We ran HSE06 on the point defect C_O in Pb4O(BO3)(PO4) (P21/c) (Wyck. 4e, frac. coords [0.21, 0.72, 0.16]) and found that its transition level above valence band (+4/+3) is 1.73 eV, its transition level below conduction band (+4/+3) is 2.18 eV, its transition level above valence band (-1/-2) is 2.07 eV and its transition level below conduction band (-1/-2) is 1.84 eV.
We ran r2SCAN+rVV10 with HSE06 band edges on the point defect Mn_Si in silicon disulfide (P21/c) and found that its transition level above valence band (0/-1) is 1.77 eV, its transition level below conduction band (0/-1) is 2.31 eV, its transition level above valence band (-1/-2) is 3.00 eV and its transition level below conduction band (-1/-2) is 1.08 eV.
When the point defect Vac_H in β-strontium imide is calculated with r2SCAN with HSE06 band edges (remark: further charges may be stable), the emission width at 300 K (electron capture at charge 0) is 0.52 eV.
We ran DD-RSH-CAM on the point defect Vac_Se in BaLaAuTeSe2 (Cmcm) (remark: further charges may be stable) and found that its transition level above valence band (+2/0) is 0.62 eV and its transition level below conduction band (+2/0) is 1.30 eV.